First-principles data

Within DD-PBE0 on HSE06 geometries, Tc on Al's site in alpha-Al2O3 (R-3c) (charge +1, spin 3/2, about C3 symmetry, nucleus: Al with 6 O at 1.85 to 1.97 Å, 3.3 Å from the atom with the most spin, mean of 3 alike) is found to have an aluminum-27 nuclear quadrupole coupling eQV_zz/h of 1.57 MHz and a net spin within the atom's Voronoi cell of 0.004 electrons. Within r2SCAN on HSE06 geometries, the (O_N–Sc_Al) defect complex in wurtzite aluminium nitride (P63mc, hexagonal) (charge 0, spin 1/2, about C1 symmetry, nucleus: Al with 4 N at 1.87 to 1.90 Å, 5.31 Å from the atom with the most spin) is found to have an aluminum-27 nuclear quadrupole coupling eQV_zz/h of 2.09 MHz and a net spin within the atom's Voronoi cell of 0.011 electrons. Within PBEsol on HSE06 geometries, the (Al_Ge–P_Ge) defect complex in hexagonal germanium(IV) oxide (charge +1, spin 1/2, about C1 symmetry, nucleus: Al with 4 O at 1.69 to 1.85 Å, part of the defect, 1.85 Å from the atom with the most spin) (remark: HSE06, which gave the structure, may spread the hole too far; the sign means little, as η is near 1) is found to have an aluminum-27 nuclear quadrupole coupling eQV_zz/h of -11.5 MHz. Al on Si's site next to O on C's site in 4H-SiC (P63mc) (4H polytype, charge 0, spin 1/2, on the hexagonal site of C and the quasi-cubic site of Si, about C1 symmetry, nucleus: Al with 1 O at 1.94 Å and 3 C at 1.95 to 1.97 Å, part of the defect, 3.31 Å from the atom with the most spin) was studied in PBEsol on HSE06 geometries, where its aluminum-27 nuclear quadrupole coupling eQV_zz/h equals 16.4 MHz and its net spin within the atom's Voronoi cell equals 0.024 electrons.